Calculations on F on O's site next to a vacancy of O in monoclinic HfO2 (space group P21/c) (on the O site with 4 Hf neighbours at a mean 2.20 Å and the O site with 3 Hf neighbours at a mean 2.08 Å, net spin 1 μB at charge +2 and 0 μB at charge +1, in a metastable form at charge +2) with HISS (remark: the pair isn't bound at some charges; the host also self-traps holes; such values missed their lab check) yield a vertical optical emission energy, defect to valence band, charge +1 before capture of 2.98 eV and a vertical valence-band-to-defect transition energy, initial charge +2 of 5.10 eV.
With HISS, we obtain for the nitrogen vacancy in 2H-aluminium nitride (total magnetic moment 1 μB for q = +2 and 0 μB for q = +1) (remark: such values missed their lab check) a vertical emission energy for recombination of a conduction band electron with the defect in charge state +2 of 3.82 eV, an E_abs for electron photoemission to the conduction band from q = +1 (vertical) of 6.33 eV, a vertical optical emission energy, defect to valence band, charge +1 before capture of 0.29 eV and a vertical valence-band-to-defect transition energy, initial charge +2 of 2.80 eV.
With DD-r2SCAN, we obtain for cobalt incorporated on the zirconium sublattice in monoclinic zirconium(IV) oxide (space group P2₁/c) (total magnetic moment 5 μB for q = +2 and 4 μB for q = +1) (remark: the same atoms are lower as another defect; the spin is unsure; such values missed their lab check) a vertical emission energy for recombination of a conduction band electron with the defect in charge state +2 of 3.92 eV.
Calculations on interstitial O in InGaZnO4 (space group P2/m) (with its cations ordered, net spin 1 μB at charge +1 and 0 μB at charge 0) with r2SCAN (remark: one charge would lose its carrier to a band; such energies were too low in their lab check) yield a vertical emission energy for recombination of a conduction band electron with the defect in charge state +1 of 0.79 eV and a vertical valence-band-to-defect transition energy, initial charge +1 of 1.00 eV.
Calculations on a lattice vacancy in cubic diamond (carbon) (total magnetic moment 2 μB for q = 0 and 3 μB for q = -1, metastable configuration at q = 0) with r2SCAN (remark: such energies were too low in their lab check) yield a vertical emission energy for recombination of a conduction band electron with the defect in charge state 0 of 2.59 eV, an E_abs for electron photoemission to the conduction band from q = -1 (vertical) of 2.79 eV, a vertical optical emission energy, defect to valence band, charge -1 before capture of 1.57 eV and a vertical valence-band-to-defect transition energy, initial charge 0 of 1.77 eV.
Calculations on phosphorus incorporated on the oxygen sublattice in α-quartz silicon(IV) oxide (total magnetic moment 1 μB for q = +4 and 0 μB for q = +3, metastable configuration at q = +4) with r2SCAN (remark: it has rearranged away from the named sites; one charge is never the lowest (negative U); an unsure charge correction; one charge would lose its carrier to a band; such energies were too low in their lab check) yield a vertical emission energy for recombination of a conduction band electron with the defect in charge state +4 of 4.00 eV and a vertical valence-band-to-defect transition energy, initial charge +4 of 2.61 eV.
Calculations on a carbon self-interstitial in 4H-carborundum (total magnetic moment 1 μB for q = +1 and 2 μB for q = 0) with DD-r2SCAN (remark: the spin is unsure; such values missed their lab check) yield a vertical emission energy for recombination of a conduction band electron with the defect in charge state +1 of 1.42 eV, an E_abs for electron photoemission to the conduction band from q = 0 (vertical) of 2.35 eV, a vertical optical emission energy, defect to valence band, charge 0 before capture of 1.15 eV and a vertical valence-band-to-defect transition energy, initial charge +1 of 2.08 eV.
Calculations on carbon at an interstitial site in β-trisilicon tetranitride (total magnetic moment 1 μB for q = -3 and 0 μB for q = -4, metastable configuration at q = -3) with HSE06 (remark: one charge is never the lowest (negative U); the same atoms are lower as another defect; an unsure charge correction; such energies were too low in their lab check) yield a vertical emission energy for recombination of a conduction band electron with the defect in charge state -3 of 0.25 eV, an E_abs for electron photoemission to the conduction band from q = -4 (vertical) of 3.02 eV, a vertical optical emission energy, defect to valence band, charge -4 before capture of 2.75 eV and a vertical valence-band-to-defect transition energy, initial charge -3 of 5.52 eV.
Calculations on vanadium incorporated on the indium sublattice in bixbyite diindium trioxide (6-coordinate In site, mean In–O bond length 2.19 Å, spin-only moments 0 μB (charge +2) and 1 μB (charge +1)) with DD-r2SCAN (remark: such values missed their lab check) yield a vertical emission energy for recombination of a conduction band electron with the defect in charge state +2 of 0.49 eV and an E_abs for electron photoemission to the conduction band from q = +1 (vertical) of 2.77 eV.
Calculations on a vacancy of Si in zinc-blende SiGe (space group F-43m) (an ordered alloy, net spin 2 μB at charge 0 and 3 μB at charge -1, in a metastable form at charge 0) with HISS (remark: the spin is unsure; such values missed their lab check) yield a vertical emission energy for recombination of a conduction band electron with the defect in charge state 0 of 0.69 eV, an E_abs for electron photoemission to the conduction band from q = -1 (vertical) of 0.94 eV, a vertical optical emission energy, defect to valence band, charge -1 before capture of 0.41 eV and a vertical valence-band-to-defect transition energy, initial charge 0 of 0.66 eV.
Calculations on interstitial O in alpha-Al2O3 (space group R-3c) (net spin 1 μB at charge -1 and 0 μB at charge -2) with r2SCAN (remark: one charge is never the lowest (negative U); such energies were too low in their lab check) yield a vertical emission energy for recombination of a conduction band electron with the defect in charge state -1 of 1.14 eV, an E_abs for electron photoemission to the conduction band from q = -2 (vertical) of 6.37 eV, a vertical optical emission energy, defect to valence band, charge -2 before capture of 0.78 eV and a vertical valence-band-to-defect transition energy, initial charge -1 of 6.01 eV.
With HSE06, we obtain for the complex formed by gold on a lattice site and fluorine at an interstitial site in elemental silicon-I (total magnetic moment 1 μB for q = +1 and 2 μB for q = 0) (remark: it has rearranged away from the named sites; the spin is unsure; such energies were too low in their lab check) a vertical emission energy for recombination of a conduction band electron with the defect in charge state +1 of 0.65 eV, an E_abs for electron photoemission to the conduction band from q = 0 (vertical) of 0.85 eV, a vertical optical emission energy, defect to valence band, charge 0 before capture of 0.29 eV and a vertical valence-band-to-defect transition energy, initial charge +1 of 0.49 eV.